With DD-r2SCAN, we obtain for the point defect Pd_{Si} in Si (M_tot = 1 μ_B at q = +1, M_tot = 0 μ_B at q = 0) (remark: the spin is unsure; other motions may carry the capture; the carrier changes its orbital on the way; such barriers missed their lab check, and real ones can be far lower) a Marcus activation energy for electron capture by the defect in charge state +1 of 0.60 eV.
Calculations on the point defect Au_{Hf} in monoclinic HfO2 (space group P21/c) (net magnetization 0 μB (q = +1), 1 μB (q = 0), metastable geometry for q = 0) with DD-r2SCAN (remark: one charge is never the lowest (negative U); such barriers missed their lab check, and real ones can be far lower) yield a Marcus activation energy for electron capture by the defect in charge state +1 of 1.97 eV.
Calculations on a nearest-neighbor V_{N}–Ge_{Si} pair in β-Si3N4 (space group P63/m) (3-fold Si-coordinated N site, mean distance 1.74 Å, total magnetic moment 0 μB for q = -1 and 1 μB for q = -2, metastable configuration for q = -1) with HSE06 (remark: such barriers missed their lab check, and real ones can be far lower) yield a Marcus activation energy for electron capture by the defect in charge state -1 of 0.00 eV.
With HSE06, we obtain for the point defect B_{i} in zinc blende Si0.5Ge0.5 (ordered alloy, total magnetic moment 1 μB for q = 0 and 0 μB for q = -1, metastable configuration for q = 0) (remark: one charge is never the lowest (negative U); the carrier changes its orbital on the way; such barriers missed their lab check, and real ones can be far lower) a Marcus activation energy for electron capture by the defect in charge state 0 of 0.10 eV and an Eb (Marcus), hole capture, q = -1 of 0.03 eV.
With r²SCAN, we obtain for the point defect P_{O} in α-Al2O3 (space group R-3c) (M_tot = 0 μ_B at q = +1, M_tot = 1 μ_B at q = 0) (remark: a lower electronic state was found; such barriers missed their lab check, and real ones can be far lower) a Marcus activation energy for electron capture by the defect in charge state +1 of 0.42 eV.
With HISS, we obtain for the point defect Au_{i} in 4H-SiC (net magnetization 0 μB (q = +1), 1 μB (q = 0), metastable geometry for q = +1) (remark: one charge is never the lowest (negative U); such barriers missed their lab check, and real ones can be far lower) a Marcus activation energy for electron capture by the defect in charge state +1 of 0.10 eV, a classical h⁺ capture barrier (CCD curve crossing, q_initial = 0) of 2.25 eV and an Eb (Marcus), hole capture, q = 0 of 0.72 eV.
Calculations on Ga on N's site in wurtzite GaN (space group P63mc) (net spin 1 μB at charge +3 and 2 μB at charge +2, in a metastable form at charge +2) with DD-r2SCAN (remark: one charge is never the lowest (negative U); one vibration describes it poorly; other motions may carry the capture; such barriers missed their lab check, and real ones can be far lower) yield an Eb (Marcus), hole capture, q = +2 of 0.00 eV.
With r²SCAN, we obtain for the point defect Rh_{Ge} in Ge (M_tot = 0 μ_B at q = +1, M_tot = 1 μ_B at q = 0) (remark: such barriers missed their lab check, and real ones can be far lower) a Marcus activation energy for electron capture by the defect in charge state +1 of 1.22 eV, a classical h⁺ capture barrier (CCD curve crossing, q_initial = 0) of 0.12 eV and an Eb (Marcus), hole capture, q = 0 of 0.11 eV.
Calculations on the point defect Te_{O} in beta-Ga2O3 (space group C2/m) (3-fold Ga-coordinated O site, mean distance 1.91 Å, total magnetic moment 0 μB for q = +2 and 1 μB for q = +1) with r²SCAN (remark: a lower electronic state was found; one charge is never the lowest (negative U); the host also self-traps holes; from an extrapolated curve; such barriers missed their lab check, and real ones can be far lower) yield an Eb (Marcus), hole capture, q = +1 of 0.01 eV.
With r²SCAN, we obtain for Co on Al's site in zinc-blende AlAs (space group F-43m) (net spin 2 μB at charge 0 and 3 μB at charge -1) (remark: the carrier changes its orbital on the way; such barriers missed their lab check, and real ones can be far lower) an Eb (Marcus), hole capture, q = -1 of 0.11 eV.
Calculations on a nearest-neighbor V_{Si}–V_{O} pair in alpha-quartz SiO2 (net magnetization 0 μB (q = +2), 1 μB (q = +1), metastable geometry for q = +1) with r²SCAN (remark: one charge is never the lowest (negative U); an unsure charge correction; the carrier changes its orbital on the way; such barriers missed their lab check, and real ones can be far lower) yield a Marcus activation energy for electron capture by the defect in charge state +2 of 0.38 eV, a classical h⁺ capture barrier (CCD curve crossing, q_initial = +1) of 0.14 eV and an Eb (Marcus), hole capture, q = +1 of 0.02 eV.